Calculated properties

According to r2SCAN+rVV10, the (0001) facet of NaNdSe₂ (space group R3̄m) (top layer a half-occupied layer of Na, then Se) (remark: 4f levels left out) has a tensile surface stress averaged over directions of -0.4 N/m. According to DD-RSH-CAM, interstitial H in Lu2Ti4O11 (space group C2/c) (remark: further charges may be stable) has a transition level above valence band (+1/0) of 4.63 eV and a transition level below conduction band (+1/0) of 1.38 eV. At the r2SCAN with HSE06 band edges level, C on Sb's site in half-Heusler ScPtSb (space group F-43m) (in the growth that favours it most) shows a formation energy with Fermi level at valence band top (charge +1) of 5.39 eV, a formation energy with Fermi level at valence band top (charge 0) of 4.84 eV and a formation energy with Fermi level at valence band top (charge -1) of 4.86 eV. At the r2SCAN level, a random solid solution of Sr₂Mg₀.₇₅Ca₀.₂₅WO₆ (space group I4/m) (remark: The cell didn't keep the structure that is given, since the atoms of one kind of site moved 0.30 Å together, so its values are those of a distorted form) shows a mixing energy of 7.7 meV/atom, an interaction parameter of 0.410 eV per shared site, a density of 6.29 g/cm³ and a volume above Vegard's law of 0.2 %.